Relaxed structures from a DFT study of the reaction Te (adatom) + As (top layer) → Te (top layer) + As (adatom) (an adatom's exchange into the top layer) on clean InAs(110)

They can include metastable forms and reference structures, such as a clean host or a free molecule. Learned potentials proposed many of the starting structures, and made any amorphous part.

A slab (As30H12In30Te), relaxed in r2SCAN+rVV10 with the first 24 atoms held:
73
Lattice="12.9031 0 0 0 12.1652 0 0 0 25" pbc="T T F"
H 0 1.01 6
H 4.301 1.01 6
H 8.602 1.01 6
H 0 7.093 6
H 4.301 7.093 6
H 8.602 7.093 6
H 2.151 3.679 6.18
H 6.452 3.679 6.18
H 10.753 3.679 6.18
H 2.151 9.761 6.18
H 6.452 9.761 6.18
H 10.753 9.761 6.18
In 0 0 7.429
In 4.301 0 7.429
In 8.602 0 7.429
As 2.151 4.562 7.429
As 6.452 4.562 7.429
As 10.753 4.562 7.429
In 0 6.083 7.429
In 4.301 6.083 7.429
In 8.602 6.083 7.429
As 2.151 10.645 7.429
As 6.452 10.645 7.429
As 10.753 10.645 7.429
In 6.45 2.928 9.521
In 10.769 2.949 9.542
In 2.139 2.954 9.547
In 2.143 9.038 9.536
In 6.448 9.031 9.529
In 10.764 9.036 9.535
As 0.004 1.404 9.622
As 4.291 1.422 9.605
As 8.612 1.426 9.601
As 0.003 7.505 9.615
As 4.293 7.522 9.596
As 8.609 7.526 9.592
As 6.452 4.505 11.635
As 2.134 4.432 11.74
As 10.769 4.43 11.731
In -0.001 5.982 11.748
In 4.262 5.979 11.703
In 8.642 5.975 11.691
As 6.452 10.532 11.715
In 4.276 12.043 11.716
In 8.63 12.041 11.706
As 2.143 10.49 11.755
As 10.764 10.491 11.753
In 0.002 12.058 11.765
As 4.357 1.538 13.777
As 8.55 1.53 13.77
In 6.45 8.867 13.777
As 0.001 1.486 13.888
In 6.459 3.231 13.935
As 4.299 7.384 13.911
As 8.6 7.382 13.899
As 12.9 7.484 13.93
In 2.179 3.03 14.019
In 10.723 3.026 14.009
In 2.183 8.975 13.965
In 10.713 8.975 13.96
In 0.001 11.635 15.525
In 4.093 11.8 15.469
In 8.81 11.799 15.47
In 12.9 5.522 15.683
In 4.412 5.664 15.955
In 8.488 5.674 15.951
Te 6.452 10.406 16.234
As 10.697 4.265 16.346
As 2.141 10.332 16.277
As 10.762 10.332 16.274
As 2.196 4.266 16.357
As 6.434 3.688 16.5
As 6.454 5.986 17.565
